{"compound": "gaseous In(iPr)2", "system": "name: diisopropylindium", "method": "ωB97M-V//ωB97X-D3(BJ)", "In 5p component of the MO hosting the attached electron after geometry relaxation of the anion [%]": 39, "In 5s component of the MO hosting the attached electron after geometry relaxation of the anion [%]": 25, "C 2p component of the MO hosting the attached electron after geometry relaxation of the anion [%]": 22, "H 1s component of the MO hosting the attached electron after geometry relaxation of the anion [%]": 6, "excess-electron orbital weight outside the occupied free-atom shells (relaxed anion) [%]": 5, "r_rms of the extra electron's orbital in the relaxed anion [Å]": 2.3}
{"compound": "gaseous InHI2", "system": "name: hydridodiiodoindium", "method": "ωB97M-V//ωB97X-D3(BJ)", "In 5p component of the MO hosting the attached electron after geometry relaxation of the anion [%]": 35, "In 5s component of the MO hosting the attached electron after geometry relaxation of the anion [%]": 26, "I 5p component of the MO hosting the attached electron after geometry relaxation of the anion [%]": 24, "H 1s component of the MO hosting the attached electron after geometry relaxation of the anion [%]": 9, "excess-electron orbital weight outside the occupied free-atom shells (relaxed anion) [%]": 7, "r_rms of the extra electron's orbital in the relaxed anion [Å]": 2.3}
{"compound": "gaseous In(NHMe)3", "system": "name: tris(methylamido)indium", "method": "ωB97M-V//ωB97X-D3(BJ)", "In 5p component of the MO hosting the attached electron after geometry relaxation of the anion [%]": 32, "N 2p component of the MO hosting the attached electron after geometry relaxation of the anion [%]": 27, "In 5s component of the MO hosting the attached electron after geometry relaxation of the anion [%]": 25, "excess-electron orbital weight outside the occupied free-atom shells (relaxed anion) [%]": 8, "r_rms of the extra electron's orbital in the relaxed anion [Å]": 2.4}